r2SCAN run on B interstitial at the coincidence-site-lattice interface between IrAl(110) and Ta-terminated TaN(0001) with the WC structure, areal solute density 1/1.14 nm⁻², commensurate 9:16 surface cells, θ = 5.9°, ε(TaN) = -0.4%, -4.2% (remark: not checked against measurements; an idealized interface, with no sites tried inside the TaN) finished: E_seg at the most stable site, relative to a bulk IrAl interstitial site (negative = bound) = -4.22 eV
RPBE run on IrAl(110) / SiO2(0001) α-quartz (O-terminated) coincidence interface containing interstitial N, areal solute density 1/1.27 nm⁻², commensurate 10:6 surface cells, θ = 0°, ε(SiO2) = 1.4%, -0.6% (remark: not checked against measurements; an idealized interface, with no sites tried inside the SiO2; the partner has distorted) finished: E_seg at the most stable site, relative to a bulk IrAl interstitial site (negative = bound) = -3.04 eV